Simulation summary

When Pt_3 on clean ZrN(100) (lowest-lying isomer found, unreacted with the support) is calculated with RPBE (remark: the same calculation in r2SCAN+rVV10 missed its lab check), the binding energy per atom relative to isolated adatoms (positive = bound) is 0.22 eV, the energy per atom relative to the bulk metal is 0.24 eV and the E$_b$/n relative to isolated gas-phase atoms (positive = bound) is 4.59 eV.

When Cu_5 on clean GaN(10-10) (lowest-lying isomer found, unreacted with the support) is calculated with PBEsol (remark: the same calculation in r2SCAN+rVV10 missed its lab check), the binding energy per atom relative to isolated adatoms (positive = bound) is 0.77 eV, the detachment energy of one atom to an isolated adatom is 1.12 eV, the energy per atom relative to the bulk metal is 0.91 eV, the E$_b$/n relative to isolated gas-phase atoms (positive = bound) is 3.16 eV and the fragmentation energy, N → 3 + 2 atoms, both fragments adsorbed is 1.08 eV.